the gas-phase dissociation CFClBrI⁻ → CFClBr + I⁻ was studied in ωB97M-V//ωB97X-D3(BJ) (remark: not checked against measurements), where its dissociation energy at 0 K equals 0.51 eV. Within ωB97M-V//ωB97X-D3(BJ), the gas-phase dissociation CuF⁻ → Cu⁻ + F (remark: not checked against measurements) is found to have a dissociation energy at 0 K of 4.32 eV. Within ωB97M-V//ωB97X-D3(BJ), the gas-phase dissociation FeCp(OH)⁻ → Fe(OH)⁻ + Cp (remark: not checked against measurements) is found to have a dissociation energy at 0 K of 3.10 eV. Within ωB97M-V//ωB97X-D3(BJ), the CHFI⁻ + I dissociation channel of isolated CHFI2⁻ (remark: not checked against measurements) is found to have a dissociation energy at 0 K of 1.66 eV.